{"formula": "tetragonal (P42/nmc) ZrO2 with Sc on 6.25% of the cation sites and compensating vacancies on 1.56% of the O sites", "case": "clamped to the polar phase's (001) plane at -3% biaxial strain, in its own lowest orientation, one quasi-random Zr30Sc2O63 cell", "xc": "r2SCAN meta-GGA", "remark": "not checked against measurements", "short lattice constant of the pseudocubic cell [Å]": 4.919, "middle pseudocubic lattice parameter [Å]": 5.118, "length of the longest pseudocubic cell edge [Å]": 5.243}
{"formula": "Hf0.5Zr0.5O2 (monoclinic, P21/c)", "case": "film constrained in plane to the (001) net of the polar phase, biaxially strained by -3%, own lowest-energy orientation, alloy modeled by one Hf16Zr16O64 SQS", "xc": "DFT (PBEsol)", "remark": "not checked against measurements", "short lattice constant of the pseudocubic cell [Å]": 4.883, "middle pseudocubic lattice parameter [Å]": 5.085, "length of the longest pseudocubic cell edge [Å]": 5.403}
{"formula": "Ce-doped polar orthorhombic HfO2 (Pca2₁) with Ce on 6.25% of cation sites", "case": "film constrained in plane to the (111) net of the polar phase, biaxially strained by -3%, own lowest-energy orientation, alloy modeled by one Hf30Ce2O64 SQS", "xc": "DFT-LDA", "remark": "not checked against measurements", "short lattice constant of the pseudocubic cell [Å]": 4.966, "middle pseudocubic lattice parameter [Å]": 4.985, "length of the longest pseudocubic cell edge [Å]": 5.127}
{"formula": "Hf0.5Zr0.5O2:C (3.12 cat%) in the monoclinic P21/c phase", "case": "fully relaxed, single Zr16Hf15CO64 SQS", "xc": "DFT-LDA", "remark": "not checked against measurements", "short lattice constant of the pseudocubic cell [Å]": 5.087, "middle pseudocubic lattice parameter [Å]": 5.141, "length of the longest pseudocubic cell edge [Å]": 5.248}